Formula	Symmetry	Case	Theory	Remark	Result
ilmenite-type ZnSnO3	R-3	+3.6% uniaxial strain along [0001]	WC	-	wavenumber of the lowest-lying optical phonon at the Brillouin zone centre (negative if imaginary) 107.1 cm-1
CaAg$_{2}$Te$_{2}$	P$\bar{3}$m1	-	GGA-PBEsol	-	bulk modulus B 50 GPa
AgAlS2	P3m1	-	GGA-PBEsol	-	formation energy -0.74 eV/atom
WAlSe$_{3}$S	Amm2	-	HSE	doubtful: the cells may differ in a second way, such as a distortion that only some of them made, so their differences needn't come from the stated change	near-Fermi-level density of states (DOS, window half-width ≈ 0.4 eV) 0.221 states/eV per atom